Calculated properties

When monoclinic InTiTaO6 (#7) (temperature: 300, bands: hse06, carriers: holes, doping: 19) is calculated with strained cells' levels (r²SCAN, without spin-orbit coupling), the deformation potential E_def of the valence band is 1.0 eV. When calcite-type indium borate (temperature: 300, bands: hse06, carriers: holes, doping: 19) is calculated with strained cells' levels (r²SCAN, without spin-orbit coupling), the deformation potential E_def of the valence band is 1.2 eV. When rhombohedral NaAsTe2 (#166) (temperature: 600, carriers: holes, doping: 19) is calculated with r²SCAN, the deformation potential E_def of the valence band is 2.3 eV and the high-frequency dielectric constant used as input to AMSET is 16.9.